- cubic K2LiAlF6, electron carriers: HSE06 with spin–orbit coupling thermoelectric power at 300 K and a carrier density of 1e+18 cm⁻³ -418 μV/K, thermoelectric power at 300 K and a carrier density of 1e+19 cm⁻³ -226 μV/K, thermoelectric power at 300 K and a carrier density of 1e+20 cm⁻³ -75 μV/K
- C10H8AgN3O2 [P2/c, no. 13], electron carriers: r²SCAN with spin–orbit coupling (remark: The undoped crystal's own electrons and holes change the coefficient by 10 μV/K or more up to 10¹⁹ per cm³ at 900 K, and the second set's often at heavier doping and lower temperature too. Those values hang on the gap, and on giving electrons and holes the same relaxation time. r2SCAN usually makes a gap too narrow. HSE06 gives these bands a gap of 2.16 eV) thermoelectric power at 300 K and a carrier density of 1e+18 cm⁻³ -675 μV/K, thermoelectric power at 300 K and a carrier density of 1e+19 cm⁻³ -476 μV/K, thermoelectric power at 300 K and a carrier density of 1e+20 cm⁻³ -280 μV/K, thermoelectric power at 300 K and a carrier density of 1e+21 cm⁻³ -92 μV/K
- CdPo [F-43m], electrons: HSE06 with spin–orbit coupling thermoelectric power at 300 K and a carrier density of 1e+18 cm⁻³ -81 μV/K, thermoelectric power at 300 K and a carrier density of 1e+19 cm⁻³ -58 μV/K
- TiGeO4 [P2_1/c, no. 14], free holes: r²SCAN with spin–orbit coupling thermoelectric power at 300 K and a carrier density of 1e+18 cm⁻³ 561 μV/K, thermoelectric power at 300 K and a carrier density of 1e+19 cm⁻³ 364 μV/K, thermoelectric power at 300 K and a carrier density of 1e+20 cm⁻³ 177 μV/K, thermoelectric power at 300 K and a carrier density of 1e+21 cm⁻³ 50 μV/K
- cubic cadmium peroxide, electron carriers: r²SCAN with spin–orbit coupling thermoelectric power at 300 K and a carrier density of 1e+18 cm⁻³ -725 μV/K, thermoelectric power at 300 K and a carrier density of 1e+19 cm⁻³ -526 μV/K, thermoelectric power at 300 K and a carrier density of 1e+20 cm⁻³ -327 μV/K, thermoelectric power at 300 K and a carrier density of 1e+21 cm⁻³ -121 μV/K
- PdSb2F12 [P-1], electrons: r²SCAN with spin–orbit coupling (remark: The undoped crystal's own electrons and holes change the coefficient by 10 μV/K or more up to 10¹⁸ per cm³ at 600 K and up to 10¹⁹ at 900 K, and the second set's often at heavier doping and lower temperature too. Those values hang on the gap, and on giving electrons and holes the same relaxation time. r2SCAN usually makes a gap too narrow. HSE06 gives these bands a gap of 2.87 eV; The electrons are so heavy that they may hop rather than move in bands, which the calculation assumes) thermoelectric power at 300 K and a carrier density of 1e+18 cm⁻³ -759 μV/K, thermoelectric power at 300 K and a carrier density of 1e+19 cm⁻³ -561 μV/K, thermoelectric power at 300 K and a carrier density of 1e+20 cm⁻³ -362 μV/K, thermoelectric power at 300 K and a carrier density of 1e+21 cm⁻³ -159 μV/K
- Ba2SrTi3O9 (barium strontium titanium oxide) [Cmm2, no. 35], free holes: r²SCAN with spin–orbit coupling thermoelectric power at 300 K and a carrier density of 1e+18 cm⁻³ 637 μV/K, thermoelectric power at 300 K and a carrier density of 1e+19 cm⁻³ 439 μV/K, thermoelectric power at 300 K and a carrier density of 1e+20 cm⁻³ 247 μV/K, thermoelectric power at 300 K and a carrier density of 1e+21 cm⁻³ 77 μV/K
- YAlC (yttrium aluminum carbide) [Cmcm, no. 63], free holes: HSE06 with spin–orbit coupling thermoelectric power at 300 K and a carrier density of 1e+18 cm⁻³ -9 μV/K, thermoelectric power at 300 K and a carrier density of 1e+19 cm⁻³ -9 μV/K, thermoelectric power at 300 K and a carrier density of 1e+20 cm⁻³ -10 μV/K, thermoelectric power at 300 K and a carrier density of 1e+21 cm⁻³ 4 μV/K
- beta-sodium metavanadate, free holes: HSE06 with spin–orbit coupling (remark: The holes are so heavy that they may hop rather than move in bands, which the calculation assumes) thermoelectric power at 300 K and a carrier density of 1e+18 cm⁻³ 805 μV/K, thermoelectric power at 300 K and a carrier density of 1e+19 cm⁻³ 607 μV/K, thermoelectric power at 300 K and a carrier density of 1e+20 cm⁻³ 409 μV/K, thermoelectric power at 300 K and a carrier density of 1e+21 cm⁻³ 215 μV/K
- potassium tetrafluoropalladate(II) [C2/m, no. 12], electron carriers: r²SCAN with spin–orbit coupling (remark: The electrons are so heavy that they may hop rather than move in bands, which the calculation assumes) thermoelectric power at 300 K and a carrier density of 1e+18 cm⁻³ -786 μV/K, thermoelectric power at 300 K and a carrier density of 1e+19 cm⁻³ -588 μV/K, thermoelectric power at 300 K and a carrier density of 1e+20 cm⁻³ -389 μV/K, thermoelectric power at 300 K and a carrier density of 1e+21 cm⁻³ -192 μV/K
- Yb-Mg-Sn compound YbMgSn [P-62m, no. 189], free holes: r²SCAN with spin–orbit coupling (remark: The undoped crystal's own electrons and holes change the coefficient by 10 μV/K or more up to 10²¹ per cm³ at 300 K, up to 10²¹ at 600 K and up to 10²¹ at 900 K, and the second set's often at heavier doping and lower temperature too. Those values, of which some even have their sign reversed, hang on the overlap, and on giving electrons and holes the same relaxation time. r2SCAN can close a real gap; The holes are so heavy that they may hop rather than move in bands, which the calculation assumes) thermoelectric power at 300 K and a carrier density of 1e+18 cm⁻³ -106 μV/K, thermoelectric power at 300 K and a carrier density of 1e+19 cm⁻³ -106 μV/K, thermoelectric power at 300 K and a carrier density of 1e+20 cm⁻³ -107 μV/K, thermoelectric power at 300 K and a carrier density of 1e+21 cm⁻³ -102 μV/K
- BaNbF7 (barium niobium fluoride) [P2_1/m, no. 11], electron carriers: r²SCAN with spin–orbit coupling (remark: The electrons are so heavy that they may hop rather than move in bands, which the calculation assumes) thermoelectric power at 300 K and a carrier density of 1e+18 cm⁻³ -796 μV/K, thermoelectric power at 300 K and a carrier density of 1e+19 cm⁻³ -597 μV/K, thermoelectric power at 300 K and a carrier density of 1e+20 cm⁻³ -399 μV/K, thermoelectric power at 300 K and a carrier density of 1e+21 cm⁻³ -199 μV/K
- Cd2Ge2As3P [C2, no. 5], free holes: r²SCAN with spin–orbit coupling (remark: The undoped crystal's own electrons and holes change the coefficient by 10 μV/K or more up to 10¹⁸ per cm³ at 600 K and up to 10¹⁹ at 900 K, and the second set's often at heavier doping and lower temperature too. Those values hang on the gap, and on giving electrons and holes the same relaxation time. r2SCAN usually makes a gap too narrow. HSE06 gives these bands a gap of 0.83 eV) thermoelectric power at 300 K and a carrier density of 1e+18 cm⁻³ 329 μV/K, thermoelectric power at 300 K and a carrier density of 1e+19 cm⁻³ 175 μV/K, thermoelectric power at 300 K and a carrier density of 1e+20 cm⁻³ 95 μV/K, thermoelectric power at 300 K and a carrier density of 1e+21 cm⁻³ 41 μV/K
- ordered In0.25Al0.75Te [P6_3mc, no. 186], electron carriers: r²SCAN with spin–orbit coupling (remark: The undoped crystal's own electrons and holes change the coefficient by 10 μV/K or more up to 10¹⁸ per cm³ at 900 K, and the second set's often at heavier doping and lower temperature too. Those values hang on the gap, and on giving electrons and holes the same relaxation time. r2SCAN usually makes a gap too narrow. HSE06 gives these bands a gap of 1.27 eV) thermoelectric power at 300 K and a carrier density of 1e+18 cm⁻³ -532 μV/K, thermoelectric power at 300 K and a carrier density of 1e+19 cm⁻³ -336 μV/K, thermoelectric power at 300 K and a carrier density of 1e+20 cm⁻³ -158 μV/K, thermoelectric power at 300 K and a carrier density of 1e+21 cm⁻³ -56 μV/K
- thortveitite-type scandium disilicate, free holes: HSE06 with spin–orbit coupling thermoelectric power at 300 K and a carrier density of 1e+18 cm⁻³ 703 μV/K, thermoelectric power at 300 K and a carrier density of 1e+19 cm⁻³ 505 μV/K, thermoelectric power at 300 K and a carrier density of 1e+20 cm⁻³ 311 μV/K, thermoelectric power at 300 K and a carrier density of 1e+21 cm⁻³ 144 μV/K
- ZrSnO4 [Cmmm], holes: r²SCAN with spin–orbit coupling thermoelectric power at 300 K and a carrier density of 1e+18 cm⁻³ 567 μV/K, thermoelectric power at 300 K and a carrier density of 1e+19 cm⁻³ 370 μV/K, thermoelectric power at 300 K and a carrier density of 1e+20 cm⁻³ 183 μV/K, thermoelectric power at 300 K and a carrier density of 1e+21 cm⁻³ 56 μV/K